{"formula": "Mn2Pt2AlSi", "sg": "P21/m", "xc": "r²SCAN", "crystal density [g/cm3]": 10.35, "energy above the convex hull of competing phases [meV per atom]": 25, "atomisation energy per atom [eV per atom]": 5.08, "DOS at E_F [per eV per atom]": 0.33}
{"formula": "V2NiCu", "sg": "I4/mmm", "xc": "r²SCAN", "calculated VBM–CBM gap [eV]": 0.00}
{"formula": "RuIrO5", "sg": "P21/c", "xc": "r2SCAN+U+rVV10", "volume [Å³/atom]": 10.5}
{"formula": "TcOsSb4", "sg": "P2/m", "xc": "r²SCAN", "net spin moment [Bohr magnetons per atom]": 0.17}
{"formula": "Ge3SiTe5", "sg": "Cm", "xc": "r2SCAN+rVV10", "E_form [eV per atom]": 0.03}
{"formula": "PtWSe4", "sg": "P-3m1", "xc": "r2SCAN+rVV10", "remark": "the magnetic order is undecided", "net spin moment [Bohr magnetons per atom]": 0.00}
{"formula": "Cr2GeB", "sg": "P63/mmc", "xc": "r²SCAN", "B_0 [GPa]": 152}
{"formula": "SiTeSe", "sg": "C2/c", "xc": "r2SCAN+rVV10", "E_form [eV per atom]": -0.29}